Calculated properties

bare ruthenium(0001), reaction HCOOH → CHO2* + H* (by C-H scission), 1.01 nm² cell, gas at 10 Pa
functional: transition-state theory on rev-vdW-DF2//r2SCAN+rVV10
remark: this method missed its lab check on sticking probabilities; a lower path may exist; assumes that the H is carried off; the saddle may be that of another motion
log10 of the net turnover frequency in s⁻¹ at 150 °C, neglecting competing reactions: 4.2
log10 of the net turnover frequency in s⁻¹ at 250 °C, neglecting competing reactions: 3.4
log10 of the net turnover frequency in s⁻¹ at 350 °C, neglecting competing reactions: 2.8
log10 of the net turnover frequency in s⁻¹ at 450 °C, neglecting competing reactions: 2.3

a-SiO2 with a surface OH coverage of 4.1 per nm², reaction [C2H3O2]* + Ru(cymene)(chd) → [C2H3O2]Ru(cymene)* + chd (Ru(cymene)(chd) = (1,3-cyclohexadiene)(p-cymene)ruthenium) at a full inhibitor layer of acetic acid (bound by AcOH + OH* → C2H3O2* + H2O; 3.4 per nm²), 1.45 nm² cell, gas at 10 Pa
functional: transition-state theory on optB88-vdW//r2SCAN+rVV10
remark: not checked against measurements; from a constrained structure, not a true saddle; one patch of a glass that a learned potential made; the products lie above the transition state; the slab has a lower form; with estimated vibrations
log10 of the net turnover frequency in s⁻¹ at 150 °C, neglecting competing reactions: -27.1
log10 of the net turnover frequency in s⁻¹ at 250 °C, neglecting competing reactions: -22.0
log10 of the net turnover frequency in s⁻¹ at 350 °C, neglecting competing reactions: -18.5

bare W(110), reaction HCOOH → CHO2* + H* (by C-H scission), 1.13 nm² cell, gas at 10 Pa
functional: transition-state theory on optB88-vdW//r2SCAN+rVV10
remark: r2SCAN+rVV10 missed its lab check on sticking probabilities
log10 of the net turnover frequency in s⁻¹ at 150 °C, neglecting competing reactions: 4.6
log10 of the net turnover frequency in s⁻¹ at 250 °C, neglecting competing reactions: 4.5
log10 of the net turnover frequency in s⁻¹ at 350 °C, neglecting competing reactions: 4.5
log10 of the net turnover frequency in s⁻¹ at 450 °C, neglecting competing reactions: 4.5

a-Si3N4 slab terminated by NH2 (4.3 nm⁻²) and NH (4.3 nm⁻²), reaction N-H* + Ru(EtCp)2 → N-Ru(EtCp)* + EtCpH (Ru(EtCp)2 = bis(ethylcyclopentadienyl)ruthenium) at a full inhibitor layer of 1,2,4-triazole (bound by triazole + NH2* → C2H2N3* + NH3; 3.4 per nm²), 1.16 nm² cell, gas at 10 Pa
functional: transition-state theory on optB88-vdW//r2SCAN+rVV10
remark: not checked against measurements; its edge-sharing tetrahedra may be unusually reactive; one patch of a glass that a learned potential made; the slab has a lower form; with estimated vibrations
log10 of the net turnover frequency in s⁻¹ at 150 °C, neglecting competing reactions: -25.4
log10 of the net turnover frequency in s⁻¹ at 250 °C, neglecting competing reactions: -20.8
log10 of the net turnover frequency in s⁻¹ at 350 °C, neglecting competing reactions: -17.7

hydroxylated monoclinic ZrO2(-111), with 4.5 bridging OH per nm², reaction C6H6N* + H2 → aniline + H* at a full inhibitor layer of aniline (bound by aniline + OH* → C6H6N* + H2O; 2.3 per nm²), 1.33 nm² cell, gas at 10 Pa
functional: transition-state theory on HSE06-D3(BJ)//r2SCAN+rVV10
remark: r2SCAN+rVV10 missed its lab check on layers' densities and losses; with estimated vibrations
log10 of the net turnover frequency in s⁻¹ at 150 °C, neglecting competing reactions: -14.7
log10 of the net turnover frequency in s⁻¹ at 250 °C, neglecting competing reactions: -10.4
log10 of the net turnover frequency in s⁻¹ at 350 °C, neglecting competing reactions: -7.6
log10 of the net turnover frequency in s⁻¹ at 450 °C, neglecting competing reactions: -5.5

bare Pt(111), reaction BuPO3H2 → C4H10O3P* + H* (by C-H scission; BuPO3H2 = butylphosphonic acid), 1.07 nm² cell, gas at 10 Pa
functional: transition-state theory on optB88-vdW//r2SCAN+rVV10
remark: r2SCAN+rVV10 missed its lab check on sticking probabilities; assumes that the H is carried off; its electronic state is in doubt; with estimated vibrations
log10 of the net turnover frequency in s⁻¹ at 150 °C, neglecting competing reactions: 0.7
log10 of the net turnover frequency in s⁻¹ at 250 °C, neglecting competing reactions: 1.5
log10 of the net turnover frequency in s⁻¹ at 350 °C, neglecting competing reactions: 0.8
log10 of the net turnover frequency in s⁻¹ at 450 °C, neglecting competing reactions: 0.4

bare amorphous HfO2, reaction MoCl5 → MoCl4* + Cl*, 1.19 nm² cell, gas at 10 Pa
functional: transition-state theory on rev-vdW-DF2//r2SCAN+rVV10
remark: this method missed its lab check on sticking probabilities; an upper limit; no saddle was found; one patch of a glass that a learned potential made
log10 of the net turnover frequency in s⁻¹ at 150 °C, neglecting competing reactions: 4.2
log10 of the net turnover frequency in s⁻¹ at 250 °C, neglecting competing reactions: 4.1
log10 of the net turnover frequency in s⁻¹ at 350 °C, neglecting competing reactions: 4.1
log10 of the net turnover frequency in s⁻¹ at 450 °C, neglecting competing reactions: 4.1

Si0.5Ge0.5(100)-(2×1), with one H on each dimer atom, reaction Ge-H* + aniline → Ge-NHPh* + H2, 1.22 nm² cell, gas at 10 Pa
functional: transition-state theory on optB88-vdW//r2SCAN+rVV10
remark: r2SCAN+rVV10 missed its lab check on sticking probabilities; from a constrained structure, not a true saddle; one random arrangement of the alloy; with estimated vibrations
log10 of the net turnover frequency in s⁻¹ at 150 °C, neglecting competing reactions: -17.8
log10 of the net turnover frequency in s⁻¹ at 250 °C, neglecting competing reactions: -14.6
log10 of the net turnover frequency in s⁻¹ at 350 °C, neglecting competing reactions: -12.3
log10 of the net turnover frequency in s⁻¹ at 450 °C, neglecting competing reactions: -10.7

bare Cu(111), reaction HfCp(NMe2)3 → C11H22HfN3* + H* (by C-H scission; HfCp(NMe2)3 = (cyclopentadienyl)tris(dimethylamido)hafnium) at a full inhibitor layer of methanethiol (bound by MeSH → CH3S* + ½ H2; 6.1 per nm²), 1.48 nm² cell, gas at 10 Pa
functional: transition-state theory on optB88-vdW//r2SCAN+rVV10
remark: not checked against measurements; assumes that the H is carried off; other bonds change too; the inhibitors move aside, over an unknown barrier; with estimated vibrations
log10 of the net turnover frequency in s⁻¹ at 150 °C, neglecting competing reactions: -17.4
log10 of the net turnover frequency in s⁻¹ at 250 °C, neglecting competing reactions: -14.6
log10 of the net turnover frequency in s⁻¹ at 350 °C, neglecting competing reactions: -12.6

clean NiSi(010) (Pnma setting, b the shortest axis), reaction aniline → NHPh* + H* (by N-H scission), 1.13 nm² cell, gas at 10 Pa
functional: transition-state theory on r2SCAN+rVV10
remark: this method missed its lab check on sticking probabilities; assumes that the H is carried off; the slab has a lower form
log10 of the net turnover frequency in s⁻¹ at 150 °C, neglecting competing reactions: 3.3
log10 of the net turnover frequency in s⁻¹ at 250 °C, neglecting competing reactions: 4.3
log10 of the net turnover frequency in s⁻¹ at 350 °C, neglecting competing reactions: 4.3
log10 of the net turnover frequency in s⁻¹ at 450 °C, neglecting competing reactions: 4.3

a-Al2O3 with a surface OH coverage of 7.2 per nm², reaction O-H* + Hf(NMe2)4 → O-Hf(NMe2)3* + HNMe2 (Hf(NMe2)4 = tetrakis(dimethylamido)hafnium) at a full inhibitor layer of ethanol (bound by EtOH + OH* → C2H5O* + H2O; 5.4 per nm²), 1.11 nm² cell, gas at 10 Pa
functional: transition-state theory on r2SCAN+rVV10
remark: not checked against measurements; a surface atom is drawn up, over an unknown barrier; from a constrained structure, not a true saddle; one patch of a glass that a learned potential made; the slab has a lower form; the top may be a constrained point on the way into the layer; with estimated vibrations
log10 of the net turnover frequency in s⁻¹ at 150 °C, neglecting competing reactions: -13.2
log10 of the net turnover frequency in s⁻¹ at 250 °C, neglecting competing reactions: -11.7
log10 of the net turnover frequency in s⁻¹ at 350 °C, neglecting competing reactions: -10.7

bare cobalt(0001), reaction butanal → C4H7O* + H* (by C-H scission), 0.84 nm² cell, gas at 10 Pa
functional: transition-state theory on r2SCAN+rVV10
remark: this method missed its lab check on sticking probabilities; assumes that the H is carried off
log10 of the net turnover frequency in s⁻¹ at 150 °C, neglecting competing reactions: 4.5
log10 of the net turnover frequency in s⁻¹ at 250 °C, neglecting competing reactions: 4.4
log10 of the net turnover frequency in s⁻¹ at 350 °C, neglecting competing reactions: 4.4
log10 of the net turnover frequency in s⁻¹ at 450 °C, neglecting competing reactions: 4.4

bare C54-phase TiSi2(001), reaction [C2H6N]* + Ru(tmm)(CO)3 → [C2H6N]Ru(tmm)(CO)2* + CO (Ru(tmm)(CO)3 = tricarbonyl(trimethylenemethane)ruthenium) at a full inhibitor layer of bis(dimethylamino)dimethylsilane (bound by SiMe2(NMe2)2 → SiC4H12N* + C2H6N*; 1.3 per nm²), 1.57 nm² cell, gas at 10 Pa
functional: transition-state theory on r2SCAN+rVV10
remark: not checked against measurements; a higher saddle may lie on the way; from a constrained structure, not a true saddle; the constraint may raise the top; the slab has a lower form; the true top may be higher; with estimated vibrations
log10 of the net turnover frequency in s⁻¹ at 150 °C, neglecting competing reactions: -32.1
log10 of the net turnover frequency in s⁻¹ at 250 °C, neglecting competing reactions: -26.4
log10 of the net turnover frequency in s⁻¹ at 350 °C, neglecting competing reactions: -22.5

a-Ta2O5 with a surface OH coverage of 4.7 per nm², reaction O-[C3H9Si]* + Ru(EtCp)2 → O-Ru(EtCp)* + [C3H9Si]EtCp (Ru(EtCp)2 = bis(ethylcyclopentadienyl)ruthenium) at a full inhibitor layer of (dimethylamino)trimethylsilane (bound by SiMe3(NMe2) + H* → SiC3H9* + C2H7N; 3.9 per nm²), less one molecule per cell,, 1.27 nm² cell, gas at 10 Pa
functional: transition-state theory on optB88-vdW//r2SCAN+rVV10
remark: not checked against measurements; a higher saddle may lie on the way; crowded by its periodic images; from a constrained structure, not a true saddle; one patch of a glass that a learned potential made; the slab has a lower form; with estimated vibrations
log10 of the net turnover frequency in s⁻¹ at 150 °C, neglecting competing reactions: -29.3
log10 of the net turnover frequency in s⁻¹ at 250 °C, neglecting competing reactions: -23.3
log10 of the net turnover frequency in s⁻¹ at 350 °C, neglecting competing reactions: -19.7

bare TiN(100) surface, reaction [CH3O]* + Ru(PhEt)(Et-chd) → [CH3O]Ru(PhEt)* + Et-chd (Ru(PhEt)(Et-chd) = (1-ethyl-1,4-cyclohexadiene)(ethylbenzene)ruthenium) at a full inhibitor layer of trimethoxy(propyl)silane (bound by Si(nPr)(OMe)3 → SiC5H13O2* + CH3O*; 1.7 per nm²), less one molecule per cell,, 1.78 nm² cell, gas at 10 Pa
functional: transition-state theory on r2SCAN+rVV10
remark: not checked against measurements; a spectator ligand has slipped on or left its metal; from a constrained structure, not a true saddle; the separated products may be too high; with estimated vibrations
log10 of the net turnover frequency in s⁻¹ at 150 °C, neglecting competing reactions: -25.5
log10 of the net turnover frequency in s⁻¹ at 250 °C, neglecting competing reactions: -20.6
log10 of the net turnover frequency in s⁻¹ at 350 °C, neglecting competing reactions: -17.3

AlN(0001) with 3/4 ML NH2 and 1/4 ML NH3 on the top-layer Al atoms, reaction AcOH → C2H3O2* + H* (AcOH = acetic acid), 1.00 nm² cell, gas at 10 Pa
functional: transition-state theory on HSE06-D3(BJ)//r2SCAN+rVV10
remark: r2SCAN+rVV10 missed its lab check on sticking probabilities; the polar slab has an unscreened field; the product can fall back, so it assumes a further step that takes 1 s
log10 of the net turnover frequency in s⁻¹ at 150 °C, neglecting competing reactions: -4.0
log10 of the net turnover frequency in s⁻¹ at 250 °C, neglecting competing reactions: -5.8
log10 of the net turnover frequency in s⁻¹ at 350 °C, neglecting competing reactions: -6.9
log10 of the net turnover frequency in s⁻¹ at 450 °C, neglecting competing reactions: -7.7